With DFT-PBEsol, we obtain for a neutral Zn_Zr center in cubic Zr-Cu-Zn compound Zr3Cu2Zn [Fd-3m, no. 227] (24-atom cell) a mean density of states in a window of roughly ±0.4 eV centred on E_F of 0.972 states/eV per atom.

With rVV10, we obtain for Y substituting for Hf (site 1 of 2) in Hf3ZrS8 [P-3m1] (1 in 9) a substitution energy E_sub of 0.3 eV.

With DFT-PBE, we obtain for rhombohedral PbGeCSi(11-20) [R3m, no. 160] (5.7 Å film) (remark: doubtful: it includes the strain energy of another functional's geometry) a γ_surf of 0.9 J/m2.

With DFT (LDA), we obtain for monoclinic rubidium sodium titanium oxide (RbNaTiO3) [C2/c, no. 15] (remark: doubtful: it includes the strain energy of another functional's geometry) a formation energy of -2.7 eV/atom.

Calculations on tetragonal PbSbO2Br(1 0 0) [I4mm, no. 107] (3.9 Å film) with HSE06@PBE yield a conduction band minimum below the vacuum level of 2.9 eV.

With DFT-r2SCAN, we obtain for rhombohedral Si9C8As [R3m, no. 160] (far pair) (remark: doubtful) a pairwise interaction energy ΔE_int (positive = repulsive) of -1.143 eV.

Calculations on the (10-10) surface of Sc2InAl3N6 [P31m] (9.8 Å film) with DFT-PBEsol yield a valence band maximum below the vacuum level of 4.4 eV.

Calculations on orthorhombic Ta-Nb-Mo-Al compound TaNbMo2Al12 [Pmmm, no. 47] with DFT-PBEsol yield a length of lattice vector a of 3.794 Å, a b lattice parameter of 7.640 Å and a unit cell dimension c of 8.410 Å.

With optB88-vdW, we obtain for orthorhombic ordered PtGe0.5Si0.5(1 0 0) [Pmma, no. 51] (9.8 Å film) (remark: doubtful) a work function Φ of 5.0 eV.

With DFT-PBE, we obtain for a Co_Pd center in cubic Pd-Cd compound PdCd3 [Pm-3m, no. 221] (1 in 8) a mean density of states in a window of roughly ±0.4 eV centred on E_F of 0.399 states/eV per atom.

Calculations on monoclinic Al7InP4As2Sb2 [Cm, no. 8] with DFT-r2SCAN (remark: doubtful: it includes the strain energy of another functional's geometry) yield an alloy formation enthalpy from the Pm parent compounds In4P2AsSb and Al4P2AsSb of 5.755 meV/atom.

Calculations on monoclinic GeC3Si6 [Cm, no. 8] with GFN1-xTB (tight binding) yield a mean density of states in a window of roughly ±0.4 eV centred on E_F of 0.079 states/eV per atom.